Simulation summary

## Ba3CaMg (Cmcm)
r2SCAN meta-GGA results
mean density of states in a window of roughly ±0.2 eV centred on E_F: 1.437 states/eV per atom

## BaNi3 (R-3m), (11-20) face, 4.1 Å thick
r2SCAN+rVV10 results
mean density of states in a window of roughly ±0.2 eV centred on E_F: 0.949 states/eV per atom
spin polarization near E_F: -50.23 %
maximum site-projected spin moment: 0.829 μ_B

## Ti3Pt5 (P4/mmm), (110) surface, 4.7 Å film
HSE06 hybrid DFT results
mean density of states in a window of roughly ±0.2 eV centred on E_F: 0.441 states/eV per atom

## BaGaSbF (P4/nmm), (100) face, 4.8 Å thick
TM results
remark: doubtful
mean density of states in a window of roughly ±0.2 eV centred on E_F: 0.630 states/eV per atom

## Ni5Ge (Cmme), (110) surface, 8.1 Å film
AM05 results
mean density of states in a window of roughly ±0.2 eV centred on E_F: 1.560 states/eV per atom
spin polarization near E_F: -34.14 %
maximum site-projected spin moment: 0.294 μ_B

## NiAl (P3m1), (11-20) surface, 5.4 Å film
DFT (PBEsol) results
mean density of states in a window of roughly ±0.2 eV centred on E_F: 0.847 states/eV per atom

## Ca3Pd4Sn2 (C2/m), (010) face, 6.8 Å thick
HISS results
remark: doubtful
mean density of states in a window of roughly ±0.2 eV centred on E_F: 0.485 states/eV per atom

## Ti2Se (C2/m), (100) face, 20.6 Å thick
r2SCAN+SOC results
mean density of states in a window of roughly ±0.2 eV centred on E_F: 0.888 states/eV per atom